Computed values

We ran DFT-LDA on a (0001) slab of indium (≈14-Å-thick layer) and found that its density of states within about 0.2 eV of the Fermi level is 0.593 states/eV per atom.
We ran r²SCAN on the (010) Ti$_2$HfCN$_2$ surface (space group No. 44) (6.5 Å slab) and found that its density of states within about 0.2 eV of the Fermi level is 0.359 states/eV per atom.
We ran GGA-PBE on the (100) LaY$_3$P$_4$ surface (space group No. 139) (5.8 Å slab) (remark: doubtful) and found that its density of states within about 0.2 eV of the Fermi level is 0.033 states/eV per atom.
We ran GGA-PBE on an isolated sheet of niobium diselenide (space group No. 194) (2L) and found that its density of states within about 0.2 eV of the Fermi level is 0.757 states/eV per atom.
We ran r²SCAN on the (10-10) surface of HfN (space group P63/mmc) (8.1 Å film) and found that its density of states within about 0.2 eV of the Fermi level is 0.319 states/eV per atom.
We ran GGA-PBE on MoSi (space group No. 198) and found that its density of states within about 0.2 eV of the Fermi level is 0.685 states/eV per atom.
When the (110) CoNiGeSi surface (space group No. 25) (8.9 Å slab) is calculated with DFT-LDA, the density of states within about 0.2 eV of the Fermi level is 0.615 states/eV per atom.
When ZrTiGe$_2$Si$_2$ (space group No. 22) is calculated with GGA-PBEsol, the density of states within about 0.2 eV of the Fermi level is 0.356 states/eV per atom.
When the (010) surface of lautite (CuAsS) (7.5 Å slab) is calculated with GGA-PBE, the density of states within about 0.2 eV of the Fermi level is 0.303 states/eV per atom.
When the (110) surface of Hf5C2N3 (space group I4/mmm) (4.5 Å film) is calculated with GGA-PBEsol, the density of states within about 0.2 eV of the Fermi level is 0.379 states/eV per atom.
When L10 NiCu is calculated with DFT-LDA, the density of states within about 0.2 eV of the Fermi level is 1.440 states/eV per atom and the mean Fermi velocity is 2.488 10⁵ m/s.
We ran GGA-PBE on the (0001) D019 Fe$_3$Ga surface (space group No. 194) (4.1 Å slab) and found that its density of states within about 0.2 eV of the Fermi level is 1.202 states/eV per atom, its spin polarisation near the Fermi level is -55.82 % and its largest spin moment on one atom is 2.359 μB.